* TiSiO4 (space group I41md), (110) surface, 6.6 Å film: RPBE EA 5.5 eV
* SnPbTe2 (space group P4/mmm, No. 123), (110) facet, 6.4 Å film: GGA-PBEsol EA 3.4 eV
* AlIn2N3 (space group Imm2, No. 44), (010) facet, 15.2 Å film: HSE06@PBE EA 4.3 eV
* hafnium oxysulfide (space group P2_13, No. 198), (001) facet, 5.6 Å film: DFT-LDA EA 3.3 eV
* stishovite (silicon dioxide), (001) facet, 4.0 Å film: HSE EA 4.2 eV; vs experiment: SiO2 (amorphous): electron affinity 0.9 eV (298 K)
* germanium(IV) sulfide (space group P3_221, No. 154), (0001) facet, 9.2 Å film: HSE EA 5.0 eV
* AlSc2N3 (space group Cmcm, No. 63), (001) facet, 8.7 Å film: DFT-LDA EA 3.3 eV
* ordered InTe0.5S0.5 (space group Pmn2_1, No. 31), (100) facet, 8.4 Å film: GGA-PBE EA 4.4 eV